Simulation summary

DD-r2SCANH with spin-orbit coupling predicts that Ba9Hg2Se9 (I4/mmm, No. 139) has a theoretical energy band gap of 1.30 eV.
HSE06 predicts that NaBa2AgTe2F2 (P-4m2, No. 115) has a magnetic moment of 0.00 μB/atom.
r2SCAN predicts that Cu8P2S5 (Cm, No. 8) has a ρ_calc of 5.10 g/cm3, a decomposition energy (negative if stable) of 94 meV/atom and a cohesive energy Ec of 3.69 eV per atom.
r2SCAN predicts that PbBAsO5 (P31, No. 144) has a magnetic moment of 0.00 μB/atom.
r2SCAN+rVV10 gives GaAs (P31m) a heat of formation of -0.38 eV per atom. As measured, GaAs (F-43m) has a formation enthalpy of -71 kJ/mol (298 K).
r2SCAN predicts that TiHgGa2 (P4/mmm, No. 123) has a heat of formation of -0.19 eV per atom.
r2SCAN+rVV10 predicts that Cs2K2Mg3F10 (Cmce, No. 64) has an elongation of the equilibrium morphology of 1.29, a flatness of the equilibrium crystal shape of 1.34, a fraction of the Wulff shape covered by the predominant {hkl} family of 38 %, a mean surface energy of the equilibrium morphology of 0.45 J m-2, a formation energy at a particle size of 5 nm of -3.422 eV per atom and a particle sphericity from the Wulff construction of 0.88.
r2SCAN predicts that SrHf3N4 (R-3m, No. 166) has a modulus of rigidity (G) of 150 GPa and a Young's modulus of elasticity of 365 GPa.
r2SCAN+rVV10 predicts that Cd14TiTe16 (P-42m, No. 111) has a bulk elastic modulus of 37 GPa.
r2SCAN gives LiTa3Os4(112) surface (I4/mmm, No. 139) a surface energy per unit area of 3.32 J m-2.
r2SCAN predicts that alpha-MnAs (P63/mmc) has a magnetic moment of 1.83 μB/atom. In the lab, MnAs (P63/mmc) shows a saturation moment per atom of 1.7 μB (NiAs type, 0 K).
r2SCAN+rVV10 gives BiAs3O6 (Pnma, No. 62) a modulus of rigidity (G) of 14 GPa and a Young's modulus of elasticity of 33 GPa.
r2SCAN predicts that Cs2RbYH6 (Fm-3m) has a heat of formation of -0.38 eV per atom.
r2SCAN+rVV10 gives TcB6O12 (P-1, No. 2) (remark: the magnetic order is undecided) a largest atom-resolved magnetic moment of 0.54 μ_B, a μ_0M_s of 0.06 T and a magnetic energy difference ΔE = E_other − EFM (lowest-energy other order) of 1 meV per magnetic atom.
r2SCAN+rVV10 predicts that Bi2ZnO4 (Pnma, No. 62) has a theoretical energy band gap of 2.41 eV.
r2SCAN gives BeAlPTe (R3m, No. 160) a theoretical energy band gap of 1.94 eV.